- V6AlAs (#200): DFT (r2SCAN) mean Bader basin volume (V) 12.4 Å³, mean Bader basin volume (Al) 13.9 Å³, mean Bader basin volume (As) 18.8 Å³
- La4AuAl (#11): DFT (r2SCAN) mean Bader basin volume (La) 27.8 Å³, mean Bader basin volume (Au) 36.9 Å³, mean Bader basin volume (Al) 34.4 Å³
- LaRuGa5 (#123): DFT (r2SCAN) mean Bader basin volume (La) 20.9 Å³, mean Bader basin volume (Ru) 20.2 Å³, mean Bader basin volume (Ga) 19.1 Å³
- ZnNiTiO4 (#91): r2SCAN+U mean Bader basin volume (Zn) 10.6 Å³, mean Bader basin volume (Ni) 8.7 Å³, mean Bader basin volume (Ti) 6.7 Å³, mean Bader basin volume (O) 12.1 Å³
- SbAs3 (#25): DFT (r2SCAN) mean Bader basin volume (Sb) 25.6 Å³, mean Bader basin volume (As) 24.0 Å³
- KLiCeBr6 (P-31c): r2SCAN+rVV10 mean Bader basin volume (K) 21.9 Å³, mean Bader basin volume (Li) 3.9 Å³, mean Bader basin volume (Ce) 18.8 Å³, mean Bader basin volume (Br) 42.1 Å³
- Cs3FeO3 (P21/c): r2SCAN+U mean Bader basin volume (Cs) 34.1 Å³, mean Bader basin volume (Fe) 10.3 Å³, mean Bader basin volume (O) 18.2 Å³
- ZrNi5 (#191): DFT (r2SCAN) mean Bader basin volume (Zr) 13.6 Å³, mean Bader basin volume (Ni) 12.3 Å³
- LaSe2 (P4bm): r2SCAN+rVV10 mean Bader basin volume (La) 20.9 Å³, mean Bader basin volume (Se) 28.4 Å³
- 1T-palladium disulfide: r2SCAN+rVV10 mean Bader basin volume (Pd) 14.1 Å³, mean Bader basin volume (S) 19.3 Å³
- Tl3BiSe4 (#166): r2SCAN+rVV10 mean Bader basin volume (Tl) 27.1 Å³, mean Bader basin volume (Bi) 23.8 Å³, mean Bader basin volume (Se) 30.6 Å³
- CaCu3Pt4O12 (#204): DFT (r2SCAN) mean Bader basin volume (Ca) 11.1 Å³, mean Bader basin volume (Cu) 9.7 Å³, mean Bader basin volume (Pt) 12.2 Å³, mean Bader basin volume (O) 10.2 Å³
- Sc6Rh2Ga (#71): DFT (r2SCAN) mean Bader basin volume (Sc) 14.7 Å³, mean Bader basin volume (Rh) 30.1 Å³, mean Bader basin volume (Ga) 35.2 Å³
- MnRu3 (#44): DFT (r2SCAN) mean Bader basin volume (Mn) 10.2 Å³, mean Bader basin volume (Ru) 14.5 Å³
- Fr2ZnF6 (#225): DFT (r2SCAN) mean Bader basin volume (Fr) 39.3 Å³, mean Bader basin volume (Zn) 6.7 Å³, mean Bader basin volume (F) 16.0 Å³
- Ag6SeS2 (#12): DFT (r2SCAN) mean Bader basin volume (Ag) 21.2 Å³, mean Bader basin volume (Se) 27.8 Å³, mean Bader basin volume (S) 26.5 Å³
- Cs3KNa2Bi2 (P3m1): r2SCAN+rVV10 mean Bader basin volume (Cs) 44.7 Å³, mean Bader basin volume (K) 27.5 Å³, mean Bader basin volume (Na) 15.0 Å³, mean Bader basin volume (Bi) 80.2 Å³
- Zr6BCl14 (#64): DFT (r2SCAN) mean Bader basin volume (Zr) 13.2 Å³, mean Bader basin volume (B) 16.8 Å³, mean Bader basin volume (Cl) 29.3 Å³
- Tl3Ac2NpTe6 (#12): r2SCAN+rVV10 mean Bader basin volume (Tl) 33.3 Å³, mean Bader basin volume (Ac) 27.6 Å³, mean Bader basin volume (Np) 24.6 Å³, mean Bader basin volume (Te) 46.9 Å³
- CoFeF6 (#2): r2SCAN+U mean Bader basin volume (Co) 7.1 Å³, mean Bader basin volume (Fe) 7.1 Å³, mean Bader basin volume (F) 14.1 Å³
- Sr4CuRh2O9 (#5): r2SCAN+U mean Bader basin volume (Sr) 16.2 Å³, mean Bader basin volume (Cu) 11.7 Å³, mean Bader basin volume (Rh) 10.5 Å³, mean Bader basin volume (O) 13.2 Å³
- LiBaAuS2 (P2/c): r2SCAN+rVV10 mean Bader basin volume (Li) 3.9 Å³, mean Bader basin volume (Ba) 26.6 Å³, mean Bader basin volume (Au) 28.8 Å³, mean Bader basin volume (S) 30.8 Å³
- LaPd6Al12 (#166): DFT (r2SCAN) mean Bader basin volume (La) 24.7 Å³, mean Bader basin volume (Pd) 28.8 Å³, mean Bader basin volume (Al) 10.5 Å³
- CaCo2GeAs (I4mm): DFT (r2SCAN) mean Bader basin volume (Ca) 13.1 Å³, mean Bader basin volume (Co) 13.7 Å³, mean Bader basin volume (Ge) 19.3 Å³, mean Bader basin volume (As) 21.1 Å³